Simulation summary

clean Cu2O(111) with adsorbed AlCl3 (intact molecule, surface coverage 0.81 nm^-2) was studied in r2SCAN+rVV10 (remark: not checked against measurements; distant slab atoms move, so it may depend on the cell's size; counts from the monomer, though the vapour can be largely dimers; the surface is metastable, as it has a lower form), where its adsorption energy (negative if bound) equals -3.43 eV.
Within r2SCAN+rVV10, 1,3-dimethylimidazol-2-ylidene adsorbed on Ru(0001), with a quarter layer of O in hcp hollows (2×2) (coverage 0.99 per nm², intact) (remark: not checked against measurements; a bond of the surface opens) is found to have an adsorption energy (negative if bound) of -2.82 eV.
Within HSE06-D3//r2SCAN+rVV10, C2H4 adsorbed on a free monolayer of MoS2, with one top S in 16 missing (coverage 0.72 per nm², intact) (remark: not checked against measurements) is found to have an adsorption energy (negative if bound) of -0.36 eV.
Within rev-vdW-DF2, CH3CH2CHCH2/Ir(111) (remark: this method missed its lab check) is found to have an adsorption energy E_ads (negative = bound) of -1.42 eV and an E_form using CH4 gas and H2 gas as references of 2.05 eV.
Within HSE06-D3//r2SCAN+rVV10, the CHF3 + bare rutile TiO2(110) system (intact molecule, surface coverage 0.87 nm^-2) (remark: not checked against measurements; depends on the slab's thickness) is found to have an adsorption energy (negative if bound) of -0.52 eV.
Hf(OiPr)4 adsorbed on β-Si3N4(0001) with 6.0 NH2 and 6.0 NH per nm² (intact molecule, surface coverage 0.67 nm^-2) was studied in ωB97M-V//r2SCAN+rVV10 (remark: not checked against measurements; counts from the monomer, though the vapour can be largely dimers), where its adsorption energy (negative if bound) equals -1.56 eV.
Within r2SCAN+rVV10//rev-vdW-DF2, CH4 adsorbed on the Si-terminated (10-11) surface of hexagonal MoSi2 (remark: the same calculation in rev-vdW-DF2 missed its lab check) is found to have an adsorption energy E_ads (negative = bound) of -0.16 eV.
Within r2SCAN+rVV10, Sn(NMe2)4 adsorbed on 4H-SiC(0001), with one H on each top Si atom (intact molecule, surface coverage 1.02 nm^-2) (remark: not checked against measurements) is found to have an adsorption energy (negative if bound) of -0.55 eV.
Within rev-vdW-DF2, C2H6 adsorbate on the aluminum-terminated (001) face of θ-CuAl2 (remark: this method missed its lab check) is found to have an adsorption energy E_ads (negative = bound) of -0.20 eV and an E_form using CH4 gas and H2 gas as references of 0.51 eV.
acetone adsorbed on bare NiAl(110) (intact molecule, surface coverage 1.08 nm^-2) was studied in rev-vdW-DF2 (remark: the same calculation in r2SCAN+rVV10 missed its lab check), where its adsorption energy (negative if bound) equals -0.81 eV.
acetone adsorbed on Co(0001), with a full layer of H in fcc hollows (intact molecule, surface coverage 1.19 nm^-2) was studied in r2SCAN+rVV10 (remark: not checked against measurements; at best metastable, as a reacted form is lower in r2SCAN+rVV10), where its adsorption energy (negative if bound) equals -0.39 eV.
SiMe2(NMe2)2 adsorbed on hydroxylated rutile SnO2(110), with 4.7 terminal OH and 4.7 bridging OH per nm² (coverage 0.78 per nm², intact) was studied in HSE06-D3//r2SCAN+rVV10 (remark: not checked against measurements; depends on the slab's thickness), where its adsorption energy (negative if bound) equals -0.82 eV.
Within RPBE-D3//r2SCAN+rVV10, hexafluorobutadiene adsorbed on bare InP(110) (coverage 0.68 per nm², intact) (remark: the same calculation in r2SCAN+rVV10 missed its lab check) is found to have an adsorption energy (negative if bound) of -0.83 eV.
Co(CO)3(NO) adsorbed on the hydroxylated monoclinic HfO2 (-111) surface (2.3 terminal OH/nm² and 2.3 bridging OH/nm²) (intact molecule, surface coverage 0.76 nm^-2) was studied in ωB97M-V//r2SCAN+rVV10 (remark: not checked against measurements; a bond of the surface opens), where its adsorption energy (negative if bound) equals -0.90 eV.
CH3CH2I/Rh(111) was studied in r2SCAN+rVV10//rev-vdW-DF2 (remark: the same calculation in rev-vdW-DF2 missed its lab check; the slab's lower magnetic state isn't used), where its adsorption energy E_ads (negative = bound) equals -1.57 eV and its ΔE_f (vs. CH4(g), HI(g), H2(g)) equals -0.18 eV.
MoOF4/Mo(321) was studied in r2SCAN+rVV10//rev-vdW-DF2 (remark: the same calculation in rev-vdW-DF2 missed its lab check; some starts fell apart, so it may be short-lived), where its adsorption energy E_ads (negative = bound) equals -5.09 eV and its ΔE_f [Mo(s), HF(g), H2O(g), H2(g) reference] equals -6.33 eV.
Within RPBE-D3//r2SCAN+rVV10, adsorbed NH3 on fluorinated bixbyite-phase In2O3(111) with an F density of 10.1 nm⁻² (intact molecule, surface coverage 0.56 nm^-2) (remark: not checked against measurements; one of several forms of this termination; a bond of the surface opens) is found to have an adsorption energy (negative if bound) of -1.50 eV.
EtCpH adsorbed on bare Cu(111) (coverage 1.14 per nm², intact) was studied in rev-vdW-DF2 (remark: the same calculation in r2SCAN+rVV10 missed its lab check), where its adsorption energy (negative if bound) equals -0.81 eV.
SiCl4 adsorbed on α-cristobalite SiO2(101) with 4.9 Si-H per nm² (coverage 0.61 per nm², intact) was studied in HSE06-D3//r2SCAN+rVV10 (remark: not checked against measurements), where its adsorption energy (negative if bound) equals -0.43 eV.
SiCl4/graphene (freestanding) (intact molecule, surface coverage 0.77 nm^-2) was studied in r2SCAN+rVV10 (remark: not checked against measurements), where its adsorption energy (negative if bound) equals -0.38 eV.
HNEt2 adsorbed on Si(100)-(2×1), with one H on each dimer atom (intact molecule, surface coverage 0.85 nm^-2) was studied in rev-vdW-DF2//r2SCAN+rVV10 (remark: not checked against measurements), where its adsorption energy (negative if bound) equals -0.37 eV.
TiCl4 on F-terminated TiN(111), with a full F layer occupying the next N layer's sites (intact molecule, surface coverage 1.08 nm^-2) was studied in r2SCAN+rVV10 (remark: not checked against measurements; an idealized termination), where its adsorption energy (negative if bound) equals -0.42 eV.
Within HSE06-D3//r2SCAN+rVV10, PMe3 adsorbed on hydroxylated α-Al2O3(0001), with 15.3 bridging OH per nm² (intact molecule, surface coverage 0.73 nm^-2) (remark: not checked against measurements) is found to have an adsorption energy (negative if bound) of -0.73 eV.
SiCl4 on unterminated Ge(111)-(2×2) adatom/rest-atom surface (intact molecule, surface coverage 0.60 nm^-2) was studied in rev-vdW-DF2//r2SCAN+rVV10 (remark: the same calculation in r2SCAN+rVV10 missed its lab check; at best metastable, as a reacted form is lower in r2SCAN+rVV10), where its adsorption energy (negative if bound) equals -0.44 eV.